Simulation summary

InGaZnO4 (amorphous), O atom (neighbours Ga at 1.84 Å (which has 3 O), Ga at 1.86 Å (4 O), In at 2.18 Å (6 O); 2.9 Å from the defect) at an O vacancy (charge +1; the missing O was bonded to 1 In, 1 Ga and 2 Zn; nearest metals Ga at 1.9 Å, Zn at 2.3 Å, In at 2.4 Å, Zn at 2.4 Å and In at 3.6 Å); r²SCAN (remark: a learned potential made the glass; it may ionize in a larger cell; this form is never the stable one in HSE06); s-orbital spin population in the atom's PAW sphere: 0.005 electrons; l = 1 projected spin population in the atom's PAW augmentation sphere: 0.052 electrons
amorphous Ga-Zn oxide (Ga:Zn = 5:1), H atom (neighbours Ga at 1.59 Å (which has 3 O), Ga at 1.98 Å (3 O); nearest O at 2.44 and 2.67 Å) at an O vacancy holding one H (charge 0; as H on metal; the missing O was bonded to 3 Ga and 1 Zn; nearest metals Ga at 1.6 Å, Ga at 1.9 Å, Ga at 2.3 Å, Zn at 2.7 Å and Ga at 3.4 Å); LAK on r2SCAN geometries (remark: a learned potential made the glass; this form is never the stable one in HSE06); s-orbital spin population in the atom's PAW sphere: 0.016 electrons
amorphous In-Zn-O with In:Zn = 1:1, O atom (neighbours In at 2.13 Å (which has 5 O), In at 2.14 Å (6 O), In at 2.18 Å (4 O), Zn at 2.23 Å (4 O); 2.82 Å from the defect) at an O vacancy (charge +1; the missing O was bonded to 3 In and 1 Zn; nearest metals In at 2.1 Å, In at 2.5 Å, Zn at 2.6 Å, In at 2.9 Å and Zn at 3.4 Å); r²SCAN (remark: a learned potential made the glass; it may ionize in a larger cell; this form is never the stable one in HSE06); s-orbital spin population in the atom's PAW sphere: 0.007 electrons; l = 1 projected spin population in the atom's PAW augmentation sphere: 0.054 electrons
non-crystalline In–Ga–Zn oxide with [In]:[Ga]:[Zn] = 1:3:6, O atom (neighbours Ga at 1.92 Å (which has 3 O), Zn at 1.95 Å (4 O), Zn at 2.09 Å (4 O), Zn at 2.11 Å (4 O); 2.79 Å from the defect) at an O vacancy (charge +1; the missing O was bonded to 1 In, 2 Ga and 1 Zn; nearest metals Ga at 1.7 Å, Zn at 2.2 Å, In at 2.6 Å, Ga at 2.8 Å and Ga at 3.1 Å); HSE06 on r2SCAN geometries (remark: a learned potential made the glass; this form is never the stable one in HSE06); s-orbital spin population in the atom's PAW sphere: 0.010 electrons; l = 1 projected spin population in the atom's PAW augmentation sphere: 0.054 electrons